DFT results

formula; system; method; remark; binding energy E_b of the carbon 1s level with respect to the vacuum level of the surface without adsorbates (calibrated to one measured line) [eV]
amino-functionalized (001) facet of monoclinic-phase HfO₂, carrying 3.8 NH₂ bridges and 3.8 OH bridges per nm²; "C atom (in C6O6W; bonded to O and W; C-O 1.15 Å, C-W 2.02 Å) of reacted W(CO)6 (turned into C6H2NO6W (with NH2 from the slab, on Hf)), surface coverage 0.95 nm⁻²"; r2SCAN ΔSCF on r2SCAN+rVV10 geometries; "its lab check passed, but had no case like this; the surface is metastable, as it has a lower form; other products may be lower"; 290.90